Computed values

Compound; Space group; Case; Method; Result
Σ11 (77-1)/(-5-57)[1-10] asymmetric tilt grain boundary in fcc Rh; -; -; DFT-r2SCAN; shortest Rh-Rh contact 2.40 Å
Rh-Al compound RhAl; Pm-3m, no. 221; fully relaxed (112)[-1-11] shear deformation; DFT-r2SCAN; "shortest Rh–Rh bond length at peak stress among bonds present in the unstrained crystal 2.78 Å; d_max(Rh–Rh) at peak stress over the neighbour pairs of the undeformed lattice 3.54 Å; shortest Al–Al bond length at peak stress among bonds present in the unstrained crystal 2.78 Å; d_max(Al–Al) at peak stress over the neighbour pairs of the undeformed lattice 3.54 Å; shortest interatomic distance d(Rh–Al) at the highest stress for pairs that were neighbours before straining 2.54 Å; largest separation of initially neighbouring rhodium and aluminum atoms at the highest stress reached 2.74 Å"